DFT results

Compound; Symmetry; Case; Functional; Remark; Surface energy [J/m2]
monoclinic Ca2MnBiO6(010) surface; #12; 11.1 Å slab; r²SCAN+rVV10; not the ground state; 1.04
Ba3In2Bi4; C2/m; (010) surface, 9.8 Å film; PET-OMAD-S (machine-learned potential); -; 0.48
tetragonal Hf2Ti2BiSb(100) surface; #107; 4.0 Å slab; HISS; doubtful: it includes the strain energy of another functional's geometry; 1.70
monoclinic Mo3Al8(100) surface; #12; 13.5 Å slab; DFT (r2SCAN); -; 2.47